Calculated properties

| Formula | Symmetry | Method | Result |
|---|---|---|---|
| orthorhombic Sr2Al2O5 | Ima2 | HSE06 hybrid DFT | calculated least direct gap 4.70 eV; calculated band gap with spin-orbit coupling 4.70 eV; density 4.61 g/cm³; energy above competing phases 68 meV/atom |
| monoclinic TlF3·H2O | Cm | HSE06 hybrid DFT | calculated least direct gap 4.50 eV |
| monoclinic NaBeAlTe3 | C2/c | HSE06 hybrid DFT | calculated least direct gap 2.52 eV; calculated band gap with spin-orbit coupling 2.29 eV |
| KGeTaO5 | P-1 | HSE06 hybrid DFT | calculated least direct gap 5.17 eV |